HSE06 (partly with r2SCAN force constants) + T-matrix and Boltzmann transport predicts that interstitial magnesium in corundum-type Ga$_{2}$O$_{3}$ (q = +2, defect density 1×10²⁰ cm⁻³, without phonon-carrier scattering) (remark: the same calculation in r2SCAN missed its lab check on dopants that give free carriers; the defect's scattering is probably a little low) has a κ$_{lat}$ perpendicular to c at 300 K of 11.6 W/(m·K) and a lattice thermal conductivity along the c axis at 300 K of 12.9 W/(m·K).
r2SCAN + T-matrix and Boltzmann transport gives manganese on a lattice site in diamond cubic Si (Fd-3m) (q = +1, 2S = 2, no scattering by free electrons or holes) (remark: this method missed its lab check on dopants that give free carriers; leaves out scattering by the defect's spin or reorientation; rough, as it's largely extrapolated to long waves) a lattice thermal conductivity at 300 K for a defect concentration of 1 × 10²¹ cm⁻³ of 28.2 W/(m·K).
PBEsol (partly with r2SCAN force constants) + T-matrix and Boltzmann transport gives cobalt substituting for aluminum in w-AlN (defects of charge +2 at 1×10²⁰ cm⁻³, no scattering by free electrons or holes, mean over crystal directions) (remark: the same calculation in r2SCAN missed its lab check on dopants that give free carriers; the defect's scattering is probably a little low; from a small supercell, whose images affect the defect strongly) a LTC at 300 K with the defect modelled solely by changes in interatomic force constants of 217 W/(m·K).
PBEsol (partly with r2SCAN force constants) + T-matrix and Boltzmann transport gives interstitial arsenic in wurtzite GaN (P6$_{3}$mc) (charge state +3, free-carrier scattering neglected, directionally averaged) (remark: the same calculation in r2SCAN missed its lab check on dopants that give free carriers; the defect's scattering is probably a little low; rough, as it's largely extrapolated to long waves; rough, as an atom is too loosely held to be harmonic) a lattice thermal conductivity at 300 K for a defect concentration of 1 × 10²¹ cm⁻³ of 17.6 W/(m·K).
r2SCAN + T-matrix and Boltzmann transport predicts that sodium substituting for aluminum in zinc-blende AlSb (q = -2, defect density 1×10²⁰ cm⁻³, without phonon-carrier scattering) (remark: this method missed its lab check on dopants that give free carriers; the defect's scattering is probably a little low) has a lattice contribution to thermal conductivity at 300 K including boundary scattering with L$_{b}$ = 20 nm of 3.85 W/(m·K), a lattice contribution to thermal conductivity at 300 K including boundary scattering with L$_{b}$ = 100 nm of 7.01 W/(m·K) and a lattice contribution to thermal conductivity at 300 K including boundary scattering with L$_{b}$ = 1000 nm of 10.9 W/(m·K).
PBEsol (partly with r2SCAN force constants) + T-matrix and Boltzmann transport predicts that interstitial Cl in cubic BAs (F-43m) (charge +1, no free-carrier scattering) (remark: the same calculation in r2SCAN missed its lab check on dopants that give free carriers; from a small supercell, whose images affect the defect strongly; rough, as an atom is too loosely held to be harmonic) has a phononic thermal conductivity at 300 K with 1 × 10¹⁷ defects per cubic centimeter of 1230 W/(m·K), a lattice thermal conductivity at 300 K for a defect concentration of 1 × 10¹⁸ cm⁻³ of 1070 W/(m·K), a κ$_{ph}$ (T = 300 K, n$_{def}$ = 1 × 10¹⁹ cm⁻³) of 519 W/(m·K), a lattice thermal conductivity at 300 K for a defect concentration of 1 × 10²⁰ cm⁻³ of 146 W/(m·K) and a lattice thermal conductivity at 300 K for a defect concentration of 1 × 10²¹ cm⁻³ of 51.0 W/(m·K).
PBEsol (partly with r2SCAN force constants) + T-matrix and Boltzmann transport predicts that strontium substituting for zinc in rhombohedral ZnInGaO$_{4}$ (R3m) (ordered structural model, uncharged defects at 1 × 10²⁶ m⁻³, orientation-averaged) (remark: the same calculation in r2SCAN missed its lab check; the real, disordered material conducts heat much less well) has a lattice contribution to thermal conductivity at 300 K including boundary scattering with L$_{b}$ = 20 nm of 4.67 W/(m·K), a lattice contribution to thermal conductivity at 300 K including boundary scattering with L$_{b}$ = 100 nm of 7.23 W/(m·K) and a lattice contribution to thermal conductivity at 300 K including boundary scattering with L$_{b}$ = 1000 nm of 10.7 W/(m·K).
HSE06 (partly with r2SCAN force constants) + T-matrix and Boltzmann transport gives boron substituting for oxygen in wurtzite ZnO (orientationally averaged, 1×10²⁰ cm⁻³ defects in the +3 charge state, B displaced on relaxation into an interstitial–vacancy-like pair, without phonon–carrier scattering) (remark: the same calculation in r2SCAN missed its lab check on dopants that give free carriers; the defect's scattering is probably a little low; from a small supercell, whose images affect the defect strongly; the force constants are rough) a lattice contribution to thermal conductivity at 300 K including boundary scattering with L$_{b}$ = 20 nm of 6.68 W/(m·K), a lattice contribution to thermal conductivity at 300 K including boundary scattering with L$_{b}$ = 100 nm of 9.79 W/(m·K) and a lattice contribution to thermal conductivity at 300 K including boundary scattering with L$_{b}$ = 1000 nm of 13.7 W/(m·K).
r2SCAN + T-matrix and Boltzmann transport predicts that vanadium substituting for silicon in β-Si$_{3}$N$_{4}$ (defects of charge +1 at 1×10²⁰ cm⁻³, no scattering by free electrons or holes, mean over crystal directions) (remark: this method missed its lab check on dopants that give free carriers; this method makes the pure crystal's conductivity far too high) has a lattice thermal conductivity at 300 K with defect scattering from the mass difference only of 162 W/(m·K).
PBEsol (partly with r2SCAN force constants) + T-matrix and Boltzmann transport predicts that iridium on a lattice site in cubic C (Fd-3m) (q = -1, defect density 1×10²⁰ cm⁻³, without phonon-carrier scattering) (remark: the same calculation in r2SCAN missed its lab check on dopants that give free carriers; from a small supercell, whose images affect the defect strongly; the force constants are rough) has a lattice contribution to thermal conductivity at 300 K including boundary scattering with L$_{b}$ = 20 nm of 60.8 W/(m·K), a lattice contribution to thermal conductivity at 300 K including boundary scattering with L$_{b}$ = 100 nm of 150 W/(m·K) and a lattice contribution to thermal conductivity at 300 K including boundary scattering with L$_{b}$ = 1000 nm of 246 W/(m·K).
HSE06 (partly with r2SCAN force constants) + T-matrix and Boltzmann transport predicts that interstitial B in zinc-blende AlP (F-43m) (charge +1, no free-carrier scattering) (remark: the same calculation in r2SCAN missed its lab check on dopants that give free carriers; the defect's scattering is probably a little low; from a small supercell, whose images affect the defect strongly) has a phononic thermal conductivity at 300 K with 1 × 10¹⁷ defects per cubic centimeter of 105 W/(m·K), a lattice thermal conductivity at 300 K for a defect concentration of 1 × 10¹⁸ cm⁻³ of 102 W/(m·K), a κ$_{ph}$ (T = 300 K, n$_{def}$ = 1 × 10¹⁹ cm⁻³) of 86.2 W/(m·K), a lattice thermal conductivity at 300 K for a defect concentration of 1 × 10²⁰ cm⁻³ of 47.5 W/(m·K) and a lattice thermal conductivity at 300 K for a defect concentration of 1 × 10²¹ cm⁻³ of 17.4 W/(m·K).
r2SCAN + T-matrix and Boltzmann transport gives interstitial P in zinc-blende GeSi (F-43m) (ordered model, charge -1, no free-carrier scattering) (remark: this method missed its lab check on dopants that give free carriers; rough, as it's largely extrapolated to long waves; the real, disordered material conducts heat much less well) a lattice thermal conductivity at 300 K for a defect concentration of 1 × 10²¹ cm⁻³ of 8.33 W/(m·K).
PBEsol (partly with r2SCAN force constants) + T-matrix and Boltzmann transport predicts that interstitial boron in diamond-cubic Ge (Fd-3m) (q = -1, defect density 1×10²⁰ cm⁻³, without phonon-carrier scattering) (remark: the same calculation in r2SCAN missed its lab check on dopants that give free carriers; rough, as its electronic state depends on the k-points; the host's gap nearly or wholly closes in this functional; sensitive to a small gap between the defect's levels) has a lattice thermal conductivity at 300 K with defect scattering from force-constant changes only (defect mass neglected) of 25.3 W/(m·K).
HSE06 (partly with r2SCAN force constants) + T-matrix and Boltzmann transport predicts that interstitial aluminum in argutite (GeO$_{2}$) (defects of charge +3 at 1×10²⁰ cm⁻³, no scattering by free electrons or holes, mean over crystal directions) (remark: the same calculation in r2SCAN missed its lab check on dopants that give free carriers; the defect's scattering is probably a little low) has a lattice thermal conductivity at 300 K with defect scattering from force-constant changes only (defect mass neglected) of 31.7 W/(m·K).
r2SCAN + T-matrix and Boltzmann transport gives interstitial cobalt in 3C-SiC (q = +1, 2S = 2, no scattering by free electrons or holes) (remark: this method missed its lab check on dopants that give free carriers; the defect's scattering is probably a little low; leaves out scattering by the defect's spin or reorientation; may not be converged in the phonon mesh) a phononic thermal conductivity at 300 K with 1 × 10¹⁷ defects per cubic centimeter of 502 W/(m·K), a lattice thermal conductivity at 300 K for a defect concentration of 1 × 10¹⁸ cm⁻³ of 478 W/(m·K), a κ$_{ph}$ (T = 300 K, n$_{def}$ = 1 × 10¹⁹ cm⁻³) of 380 W/(m·K) and a lattice thermal conductivity at 300 K for a defect concentration of 1 × 10²⁰ cm⁻³ of 206 W/(m·K).
HSE06 (partly with r2SCAN force constants) + T-matrix and Boltzmann transport predicts that boron substituting for phosphorus in zinc-blende InP (F-43m) (neutral defect with 2 unpaired electrons) (remark: the same calculation in r2SCAN missed its lab check; leaves out scattering by the defect's spin or reorientation; rough, as its electronic state depends on the k-points) has a phononic thermal conductivity at 300 K with 1 × 10¹⁷ defects per cubic centimeter of 70.9 W/(m·K), a lattice thermal conductivity at 300 K for a defect concentration of 1 × 10¹⁸ cm⁻³ of 66.4 W/(m·K), a κ$_{ph}$ (T = 300 K, n$_{def}$ = 1 × 10¹⁹ cm⁻³) of 46.8 W/(m·K) and a lattice thermal conductivity at 300 K for a defect concentration of 1 × 10²⁰ cm⁻³ of 16.4 W/(m·K).